Simulation summary

- monoclinic Bi$_2$ClS$_3$ScSe [Cm, monoclinic], (001) plane strained biaxially by -0.75%: hybrid DFT (HSE06) (remark: doubtful: a label or description may not fit the structure that was computed) computed lowest direct band-gap energy E$_{dir}$ 2.897 eV, ΔE vs. the undeformed cell 1.220 meV/atom, direction-averaged in-plane stress σ$_{ip}$ (positive for tension) -0.810 GPa
- monoclinic Br$_2$GeI [C2/m, monoclinic], 1 GPa: rev-vdW-DF2 volume per atom 34.4 Å3/atom
- hexagonal C$_2$CdZr$_3$ [P6$_3$/mmc, hexagonal]: DFT (r2SCAN) mass per unit volume 6.810 g/cm^3, mean nearest-neighbour (NN) spacing 2.440 Å, lattice parameter a 3.346 Å, unit-cell edge length c 20.62 Å, average nearest-neighbor distance at the 12-coordinate Cd site 3.280 Å
- trigonal Bi$_2$Cd$_3$Pr [P$\bar{3}$m1, trigonal]: MACE-MPA-0 (machine-learned potential) min. optical phonon freq. at Γ (imag. as negative) 41.63 cm-1
- tetragonal Ge$_2$RuTa$_2$ [P4/mbm, tetragonal]: PET-OMat-S (machine-learned potential) bulk modulus B$_0$ 188 GPa
- orthorhombic BaCoFeP$_2$ [F222, orthorhombic]: SevenNet-l3i5 (machine-learned potential) Voigt–Reuss–Hill shear modulus 45.21 GPa, E$_{VRH}$ 115.8 GPa, largest normal-mode wavenumber at the simulation cell's Brillouin-zone center 406.3 cm-1, energy difference ΔE with respect to the I$\bar{4}$m2 ordered configuration -9.547 meV/atom, ν (Hill average) 0.281, polycrystalline longitudinal elastic wave velocity v$_l$ 5.061 km/s
- rhombohedral Ge$_7$S$_6$Se [R$\bar{3}$, rhombohedral]: PET-MAD-S 1.6 (machine-learned potential) min. optical phonon freq. at Γ (imag. as negative) 59.84 cm-1
- tetragonal GeLu$_2$O$_2$ [I4/mmm, tetragonal]: AM05 density of states N(E) averaged over approximately E$_F$ ± 0.2 eV 0.349 states/eV per atom